## Mo (Im-3m), interstitial nitrogen atom paired with a substitutional sulfur atom on the molybdenum site, 108-atom host supercell, defects separated by 2.84 Å, no host atom adjacent to both, 5 molybdenum atoms next to the nitrogen
PBEsol on rescaled r²SCAN geometries results
remark: not checked against measurements; the interaction reaches far, so further shells and periodic images may matter
binding energy E_b (positive values indicate an attractive interaction): 0.514 eV

## Ru (P63/mmc), B-H pair (interstitial B and interstitial H), 96-site supercell, 2.33 Å apart, sharing 3 host neighbours, B beside 6 Ru, H beside 6 Ru
PBEsol on rescaled r²SCAN geometries results
remark: not checked against measurements
binding energy E_b (positive values indicate an attractive interaction): -0.074 eV